According to r2SCAN+rVV10, the reaction B(CH3)3(g) → B(CH3)2* + CH3* (dissociative adsorption) at two bonded surface atoms (bare C and bare C) on otherwise hydrogen-terminated diamond(110) (1.07 nm² cell) has a d(B–C) at the TS (bond formed) of 1.71 angstrom, a transition-state interatomic distance of the C–C bond made in the reaction of 2.23 angstrom, a transition-state interatomic distance of the B–C bond broken in the reaction of 1.97 angstrom and a lower bound on ν_imag at the transition state of 539 cm^-1.